Formula, Case, Functional, Remark, Result
α-cristobalite SiO2(101) surface with 4.9 single silanol groups per nm², "band of the O-H stretch of weakly hydrogen-bonded OH bonded to Si (the lower in wavenumber of 2 such; one mode per cell) at the reacting site after the step O-SiMe3* + ZnEt2 → O-ZnEt* + SiMe3Et (earlier: SiMe3(NMe2) binds at O-H and loses NMe2 as HNMe2), 1.6 nm² cell", rev-vdW-DF2, not checked against measurements; the product may have lower forms, IIR per cell (E ⊥ surface) 0.0 km/mol
β-Si3N4(0001) with 6.0 OH and 6.0 NH per nm², "band of the antisymmetric N-C stretch of CH3 bonded to N (3 modes per cell) at the reacting site after the step O-H* + Hf(NMe2)4 → O-Hf(NMe2)3* + HNMe2, 1.5 nm² cell", PBEsol, not checked against measurements; the product may have lower forms, IIR per cell (E ⊥ surface) 14 km/mol
(110)-oriented silicon with hydrogen surface termination outside the reaction site, "band of the Si-H stretch of SiH bonded to three Si (one mode per cell) beside the reacting site before the step SiH2Cl2(g) → SiHCl2* + H* (at two bonded surface atoms (bare Ge and bare Ge)), 1.3 nm² cell", PBEsol, "not checked against measurements; rough, from few k-points", in-plane IR intensity per cell (x + y) 48 km/mol